Calculated properties

Cs2KSbF6 (space group R3m, no. 160) by r2SCAN+U → volume per atom 21.2 Å³/atom
CaY2Te4 (space group P2/m, no. 10) by r2SCAN+rVV10, averaged at 300 K → direction-averaged hole mass 0.54 mₑ
YInAl2 (space group P4/mmm, no. 123) by DFT (r2SCAN) → crystallographic density D_x 5.12 g/cc, E_hull (compound itself excluded from the hull) 65 meV atom⁻¹, density of states at the Fermi energy 0.37 per eV per atom
CsNa2Au3P2 (space group R-3m, no. 166) by hybrid DFT (HSE06) → computed direct gap E_g^dir 1.02 eV
BaMgGa (space group P4/nmm, no. 129) by DFT (r2SCAN) → volume per atom 30.6 Å³/atom
vacancy-ordered double perovskite caesium hafnium iodide by r2SCAN+rVV10 → lowest optical phonon frequency 19 cm⁻¹, ω_max(Γ) with LO–TO splitting 172 cm⁻¹
Ti3PdPt2Ge3 (space group P3m1, no. 156) by r2SCAN+rVV10 → crystallographic density D_x 9.15 g/cc, E_hull (compound itself excluded from the hull) 28 meV atom⁻¹, cohesive energy 5.71 eV atom⁻¹
Be2TiO4 (space group P2_12_12, no. 18) by r2SCAN, for one domain at 0 K → absolute c-axis piezoelectric strain coefficient d_33 0.0 pC/N